{"compound": "Er3AlC", "space_group": "Pm-3m, no. 221", "system": "n-type conduction", "method": "r2SCAN+SOC", "remark": "The undoped crystal's own electrons and holes change the coefficient by 10 μV/K or more up to 10²⁰ per cm³ at 300 K, up to 10²⁰ at 600 K and up to 10²¹ at 900 K, and the second set's often at heavier doping and lower temperature too. Those values hang on the overlap, and on giving electrons and holes the same relaxation time. r2SCAN can close a real gap. In the DFT code and without spin-orbit coupling, HSE06 gives these bands no gap", "highest power factor normalised by the relaxation time at 300 K [×10¹⁰ W/(m K² s)]": 4.6, "highest power factor normalised by the relaxation time at 600 K [×10¹⁰ W/(m K² s)]": 15, "highest power factor normalised by the relaxation time at 900 K [×10¹⁰ W/(m K² s)]": 25}
{"compound": "Y3O3S", "space_group": "R-3, no. 148", "system": "n-type conduction", "method": "HSE06+SOC", "Seebeck coefficient (1e+18 cm⁻³ doping, 300 K) [uV/K]": -461, "Seebeck coefficient (1e+19 cm⁻³ doping, 300 K) [uV/K]": -273, "Seebeck coefficient (1e+20 cm⁻³ doping, 300 K) [uV/K]": -129, "Seebeck coefficient (1e+21 cm⁻³ doping, 300 K) [uV/K]": -27}
{"compound": "NiAl2O4", "space_group": "P4122", "system": "at 300 K", "method": "r2SCAN+U", "median MFP of heat-carrying phonons [nm]": 250, "κ-weighted median phonon speed [km s⁻¹]": 5.3, "median lifetime of heat-carrying phonons [ps]": 37}
{"compound": "VF5 (vanadium pentafluoride)", "space_group": "Pnma, no. 62", "method": "r2SCAN+rVV10 and r2SCAN", "Fröhlich polaron constant α of conduction electrons": 11.6, "average ħω_LO [meV]": 48}